{"formula": "intermetallic Sc2NiAl", "sg": "Pmm2, No. 25", "xc": "DFT-r2SCAN", "average Bader charge of Sc [e]": 1.40, "average Bader charge of Ni [e]": -1.66, "average Bader charge of Al [e]": -1.14}
{"formula": "Cr2RuIr9", "sg": "P4/mmm", "xc": "DFT-r2SCAN", "magnetization M [μB/atom]": 0.00}
{"formula": "F3FeK2O4S", "sg": "Pbcn, No. 60", "xc": "r2SCAN+U", "d_NN(S–O) [Å]": 1.46, "d_NN(Fe–F) [Å]": 1.90, "d_NN(K–O) [Å]": 2.69}
{"formula": "intermetallic Ti6TaIr5", "sg": "Immm, No. 71", "xc": "DFT-r2SCAN", "E_form [eV per atom]": -0.83}
{"formula": "indium hafnium telluride InHfTe2", "sg": "P-3m1, No. 164", "xc": "r2SCAN+rVV10", "elastic tensor component C11 [GPa]": 74.6, "elastic tensor component C12 [GPa]": 23.9, "elastic tensor component C13 [GPa]": 21.7, "elastic tensor component C33 [GPa]": 61.7, "elastic tensor component C44 [GPa]": 16.3, "elastic tensor component C14 [GPa]": -4.5}
{"formula": "zirconium carbide Zr6C5", "sg": "P3112, No. 151", "xc": "DFT-r2SCAN", "Bader volume averaged over Zr sites [Å^3]": 13.7, "Bader volume averaged over C sites [Å^3]": 15.1}
{"formula": "LiPuN2", "sg": "I41/amd", "xc": "DFT-r2SCAN", "maximum ρλ over the transport axes [×10⁻¹⁶ Ω m²]": 82.1, "current spin polarization [%]": 100}
{"formula": "nickel gold gallium telluride NiAuGa2Te4", "sg": "I-4, No. 82", "xc": "r2SCAN+rVV10", "zz component of the Ni electric-field-gradient tensor in its principal axis system [×10²¹ V/m²]": -13.2, "quadrupole asymmetry parameter for nickel": 0.05, "magnitude of C_Q(Ni) [MHz]": 51.8, "highest ν_NQR(Ni) [MHz]": 25.9, "zz component of the Te electric-field-gradient tensor in its principal axis system [×10²¹ V/m²]": -20.9, "quadrupole asymmetry parameter for tellurium": 0.80}